{"formula": "substitutional carbon complex occupying B(-1,-2), B(0,-1), B(0,0), N(-1,-2), N(0,-1) and N(0,0) in hexagonal boron nitride strained by (+2, +2)%", "xc": "r²SCAN Berry phase and orbital centroids", "Stark dipole [D]": 2.54}